Simulation summary

Task: estimate the r2SCAN meta-GGA result for the (110) tetragonal TiIr4Al5 surface in P4/mmm (t_film = 4.2 Å).
Answer: mean nearest-neighbour distance 2.553 Å, film thickness measured between the outermost atomic centers 2.155 Å and shortest interatomic contact 2.497 Å

Q: What does DFT-LDA give for substitutional chromium (Cr_Ge) (site 1 of 2) in germanium-III (1 out of 48) (remark: doubtful: the run may have ended in a false, metastable or unconverged electronic or spin state)?
A: The total magnetization of the cell is 0.000 Bohr magnetons and the maximum local spin moment is 0.000 Bohr magnetons.

Task: estimate the EV93 result for the (100) tetragonal Ta4N5 surface in I4/m (t_film = 13.6 Å).
Answer: electron work function 2.44 eV

Q: What does HSE03 give for the (100) tetragonal MgAg2Cu surface in I4/mmm (t_film = 4.0 Å) (remark: doubtful: it includes the strain energy of another functional's geometry)?
A: The specific surface energy is 0.94 J/m².

Task: estimate the r2SCAN meta-GGA result for a neutral iridium self-interstitial (Ir_i) in hexagonal YIr6Ge3Si in P-6m2 (periodic cell with 33 atoms).
Answer: largest host-atom relaxation distance 0.507 Å

Task: estimate the DFT-LDA result for the (110) tetragonal Au8Ag surface in I4/mmm (t_film = 18.3 Å).
Answer: calculated electronic band gap 0.00 eV

Q: What does PET-OMat-S (machine-learned potential) give for the (11-20) rhombohedral SnZrBr6 surface in R-3 (t_film = 6.8 Å)?
A: The specific surface energy is 0.08 J/m².

Task: estimate the GGA-PBEsol result for monoclinic Ca4MnHgO6 in C2/m.
Answer: magnetization M 0.41 μ_B/atom

Q: What does r2SCAN+D3(BJ)-ATM give for monoclinic In2Ga4Te3S3 in Cm (remark: doubtful)?
A: The directionally averaged hole effective mass (harmonic mean) is 0.535 mₑ.

Task: estimate the GGA-PBEsol result for monoclinic LaCO in C2/m.
Answer: volume per atom 16.8 Å³ per atom

Q: What does GGA-PBEsol give for trigonal CsNaLi4Bi2 in P3m1?
A: The volume per atom is 30.5 Å³ per atom.

Task: estimate the rev-vdW-DF2 result for a neutral W vacancy (site 3 of 3) in TaW3Se7Te in P3m1 (48-atom cell, from the pure elements) (remark: doubtful: it includes the strain energy of another functional's geometry).
Answer: defect formation enthalpy ΔHf 4.47 eV

Q: What does r2SCAN+D3(BJ) give for trigonal SnPtS4 in P-3m1?
A: The unit-cell edge length a is 3.600 Å and the c-axis lattice parameter is 22.07 Å.

Q: What does PBE0 give for high-pressure clinoenstatite (magnesium metasilicate) in C2/c?
A: The calculated largest gap near EF is 7.410 eV and the calculated gap between the highest occupied and lowest unoccupied levels is 7.410 eV.
As measured, MgSiO3 (enstatite, Pbca) has a band gap of 8.8 eV (300 K, normal-incidence specular reflectance).

Task: estimate the HSE06 hybrid DFT result for a neutral In vacancy (site 2 of 4) in In2AlAs2Sb in P1 (24-atom cell, from the pure elements) (remark: doubtful: it includes the strain energy of another functional's geometry).
Answer: defect formation enthalpy ΔHf 3.10 eV

Task: estimate the HSE06 hybrid DFT result for a neutral nitrogen vacancy (V_N) (2-fold site) in monoclinic In4Al2N3P3 in Cm (periodic cell with 36 atoms).
Answer: DOS near EF (about ±0.4 eV) 0.091 states/eV per atom

Task: estimate the GGA-PBEsol result for a bismuth-on-antimony substitution (Bi_Sb) (site 2 of 3) in tetragonal In5AlSb6 in P-4m2 (1 out of 24).
Answer: energy of substitution 0.35 eV

Task: estimate the r2SCAN meta-GGA result for the (110) surface of CaNbO4 in P-1 (3.7 Å film).
Answer: E_vac − E_VBM 6.25 eV

Task: estimate the PET-OMat-S (machine-learned potential) result for a neutral nitrogen vacancy (V_N) (next to 2 Ca, 3 Hf and 1 Sc) in orthorhombic CaScHf2N4 in Imma (32-atom cell, μi = μi(pure element)).
Answer: defect formation enthalpy ΔHf 4.05 eV

Q: What does GGA-PBEsol give for tetragonal IrRh2Pt in P4/mmm?
A: The volume per atom is 14.0 Å³ per atom.

Q: What does HSE06+D3 give for a sheet of WMo2S4Te2 in Cm (2 layers)?
A: The E_vac − E_VBM is 5.41 eV.

Task: estimate the HSE06 hybrid DFT result for the (010) surface of InAl3P2As2 in Cm (4.0 Å film).
Answer: E_vac − E_CBM 3.47 eV

Task: estimate the HSEsol result for a two-dimensional crystal of tetragonal Cu2MoSe4 in P-42m (2L).
Answer: calculated smallest valence-to-conduction band gap at the same k-point 1.792 eV

Task: estimate the MS2 result for orthorhombic ZrTiGe in Ima2.
Answer: DOS near EF (about ±0.4 eV) 0.644 states/eV per atom

Q: What does r2SCAN meta-GGA give for a neutral nitrogen vacancy (V_N) (next to 4 In) in monoclinic In4Al2N5As in Cm (periodic cell with 36 atoms)?
A: The average outward breathing displacement of the defect's nearest neighbours is -0.065 Å and the largest host-atom relaxation distance is 0.203 Å.

Q: What does N12 give for a boron-on-carbon substitution (B_C) in hexagonal magnesium cyanamide in P6_3/mmc (25% B-doped) (remark: doubtful: the moment doesn't fit the electron count, so bands are partly filled on this k-mesh)?
A: The total magnetization of the cell is 0.805 Bohr magnetons and the maximum local spin moment is 0.331 Bohr magnetons.

Q: What does r2SCAN+rVV10 give for tetragonal LuSbO4 in P4/nbm?
A: The volume per atom is 11.8 Å³ per atom.

Q: What does HSE06 hybrid DFT give for the (11-20) hexagonal CoCuSn2 surface in P-6m2 (t_film = 10.0 Å)?
A: The magnetization M is 0.41 μ_B/atom.

Q: What does r2SCAN meta-GGA give for a chromium-on-vanadium substitution (Cr_V) in zircon-type yttrium orthovanadate (1 out of 8) (remark: doubtful)?
A: The energy of substitution is 2.79 eV.

Task: estimate the r2SCAN+D3(BJ) result for orthorhombic Au2CuAgIn4Te8 in Amm2 (remark: doubtful: it includes the strain energy of another functional's geometry).
Answer: mixing energy relative to AuCuIn2Te4 and AuAgIn2Te4 in the I-42m structure 2.438 meV atom⁻¹

Q: What does r2SCAN+rVV10 give for monoclinic BaSrTl4S4 in P2/m?
A: The enthalpy of formation is -1.28 eV/atom.

Task: estimate the vdW-DF2 result for a neutral indium vacancy (V_In) in tetragonal Sc5In2Al in I4/mmm (periodic cell with 32 atoms).
Answer: DOS near EF (about ±0.4 eV) 1.292 states/eV per atom